First-principles data

When Al3As3Si3Se2S (P31m) is calculated with rVV10, the harmonic mean of the directional hole effective masses is 0.310 mₑ, the Hill-averaged shear modulus GH is 19.63 GPa, the Young's modulus (Voigt–Reuss–Hill average) is 49.42 GPa, the highest Γ-point phonon frequency of the simulation cell is 479.2 cm⁻¹, the mixing enthalpy with respect to P3m1 AlAsSiS and P3m1 AlAsSiSe is -1.814 meV/atom and the isotropic Poisson ratio (VRH) is 0.259.